Simulation summary

r2SCAN gives diffusion of the interstitial C along the coincidence interface of tetragonal MoSi2(110) with Ti(0001) (matched at 4:9 surface cells, rotated by 0.1°, Ti strained by 2.8% and 2.5%) (remark: this method missed its lab check; an idealized interface; the defect probably lies lower away from the interface) a segregation energy referenced to the identical defect in bulk MoSi$_{2}$ (negative values favor segregation) of -5.24 eV.

RPBE predicts that diffusion of the pair of substitutional S and a vacancy on Si sites along the (112)[1-10] symmetric tilt grain boundary in C11b MoSi2 (remark: not checked against measurements) has a segregation energy referenced to the identical defect in bulk MoSi$_{2}$ (negative values favor segregation) of -2.06 eV.